| Crystal | Symmetry | Theory | Formation energy from the elements [eV/atom] |
|---|---|---|---|
| SrCaSi | Pnma | vdW-DF-cx | -0.52 |
| Bi₁₇W₃O₃₄ | P1, #1 | r2SCAN+U+rVV10 | -1.55 |
| Pr₃PdPt₂Al₃ | P-62m, #189 | r2SCAN | -0.98 |
| LaAgF₄ | P4/mmm, #123 | HSEsol | -3.23 |
| Zn₂WO₄ | C2/c, #15 | r2SCAN+U | -1.71 |
| Ga₂AlN₃ | Cmc2₁, #36 | rev-vdW-DF2 | -0.90 |
| Gd₃CuO₆ | P-1, #2 | r2SCAN | -2.97 |
| Sm3AuO6 | P-1 | r2SCANh | -2.94 |
| Hf₅Rh₂In₄ | Pbam, #55 | r2SCAN | -0.56 |
| BaAs₂O₆ | P-31m, #162 | r2SCAN | -1.91 |
| CsPt2P2 | I4/mmm | r2SCAN | -0.58 |
| Mg₂InSn₃ | Cmmm, #65 | r2SCAN | 0.00 |
| Mo₂TcSe₄ | P-1, #2 | r2SCAN+rVV10 | -0.65 |
| InAsSe | Pnma, #62 | r2SCAN+rVV10 | -0.41 |
| BaZn₂Sn₂ | P4/nmm, #129 | r2SCAN | -0.47 |
| Ba₂TeCl₂ | P-3m1, #164 | r2SCAN | -2.61 |